Simulation summary

hafnium(0001) on an IrGe4(0001) substrate / r2SCAN+rVV10 / interface separation energy: 4.04 J/m2 / shortest distance across the interface: 2.63 Å / contact potential difference: 0.0536 eV
cubic tantalum nitride (100) on a zirconium(10-11) substrate / r2SCAN+rVV10 / interface separation energy: 3.84 J/m2 / shortest distance across the interface: 2.21 Å / contact potential difference: -0.808 eV
AuSn(0001) on an YMg(110) substrate / r2SCAN+rVV10 / interface separation energy: 2.68 J/m2 / shortest distance across the interface: 2.54 Å / contact potential difference: 0.717 eV
potassium bromide (100) on a Ca4Bi2O(001) substrate / r2SCAN+rVV10 / interface separation energy: 0.609 J/m2 / shortest distance across the interface: 3.04 Å / interface dipole potential step ΔV: -1.45 eV